## amorphous InGaZnO4 of low density (4.75 g/cm³), In atom (neighbours O at 2.07, 2.08, 2.15, 2.18 and 2.36 Å; nearest metal Zn at 3.04 Å; 2.5 Å from the defect) at an O vacancy (charge +1; the missing O was bonded to 2 In and 1 Zn; nearest metals In at 2.0 Å, In at 2.5 Å, Zn at 2.7 Å, Ga at 3.3 Å and In at 3.6 Å)
HSE06 on r2SCAN geometries results
remark: not checked against measurements; a learned potential made the glass; this method's Ga and In couplings were 30 to 70% too small in two measured radicals; the isotropic part lacks core polarization; this form is never the stable one in HSE06
isotropic ¹¹⁵In hyperfine coupling: 20.2 MHz
principal ¹¹⁵In hyperfine value (smallest in size): 16.4 MHz
principal ¹¹⁵In hyperfine value (middle in size): 17.2 MHz
principal ¹¹⁵In hyperfine value (largest in size): 27.0 MHz